DFT results

interface between Bi (0001) and ruthenium diboride-structured OsB2 (110)
functional: r2SCAN+rVV10
ideal work of separation: 1.06 J/m^2
equilibrium contact angle: 0 degrees
interlayer distance at the interface: 2.35 angstrom

Cmcm InI (010) on a P21/c ZnAs2 (100) substrate
functional: r2SCAN+rVV10
ideal work of separation: 0.36 J/m^2
shortest nearest-neighbor distance across the interface: 2.77 angstrom
interfacial dipole energy: -0.27 eV

interface between Al (111) and B-terminated aluminium diboride-structured MgB2 (0001)
functional: r2SCAN+rVV10
ideal work of separation: 3.52 J/m^2
work of adhesion (capped at twice the metal surface energy): 2.06 J/m^2
equilibrium contact angle: 0 degrees
interlayer distance at the interface: 1.90 angstrom

Ag(111) on BeAl2O4(100) (olivine structure)
functional: r2SCAN+rVV10
remark: this method failed a lab check: a work of adhesion's change between two substrates
ideal work of separation: 1.14 J/m^2
work of adhesion (capped at twice the metal surface energy): 1.14 J/m^2
equilibrium contact angle: 94 degrees

P63/mmc InGaO3 (0001) on a P-3m1 Ho2O2Se (0001) substrate
functional: r2SCAN+rVV10
ideal work of separation: 1.43 J/m^2
shortest nearest-neighbor distance across the interface: 1.92 angstrom
interfacial dipole energy: 0.73 eV

Pm-3m Ni3Ge (100) on a P4/nmm PrOCl (001) substrate
functional: r2SCAN+rVV10
remark: this method failed a lab check: work of separation
ideal work of separation: 0.95 J/m^2

I4/mcm Hf2Ge (112) on a P-3m1 PtS2 (0001) substrate
functional: r2SCAN+rVV10
remark: this method failed a lab check: work of separation
ideal work of separation: 2.68 J/m^2

Pnma GeSe (100) on a R-3 CaPtF6 (10-11) substrate
functional: r2SCAN+rVV10
ideal work of separation: 0.30 J/m^2
shortest nearest-neighbor distance across the interface: 2.74 angstrom
interfacial dipole energy: -0.33 eV

interface between RuAl (110) and Y-terminated aluminium diboride-structured YB2 (11−21)
functional: r2SCAN+rVV10
ideal work of separation: 2.48 J/m^2
work of adhesion (capped at twice the metal surface energy): 2.48 J/m^2
equilibrium contact angle: 95 degrees
interlayer distance at the interface: 1.99 angstrom

I4/mcm V5Si3 (101) on a Pnma CoB (001) substrate
functional: r2SCAN+rVV10
ideal work of separation: 4.75 J/m^2
shortest nearest-neighbor distance across the interface: 2.05 angstrom
ΔΦ (V5Si3 relative to CoB): -1.14 eV

I4/mmm Th2N2Te (101) on a P42/nmc ZrO2 (101) substrate
functional: r2SCAN+rVV10
ideal work of separation: 0.90 J/m^2
shortest nearest-neighbor distance across the interface: 2.02 angstrom
interfacial dipole energy: -1.63 eV

C2/m CoGe(001) on I4/mcm SrS2(001)
functional: r2SCAN+rVV10
remark: this method failed a lab check: work of separation
ideal work of separation: 2.34 J/m^2